formula & space group & system & method & density of electronic states g(E) within roughly 0.4 eV on either side of the Fermi level [states/eV per atom] \\
\hline
MoW7N8 & #3 & neutral Mo antisite on the W site (site 3 of 4), 32-atom simulation cell & DFT-PBEsol & 0.507 \\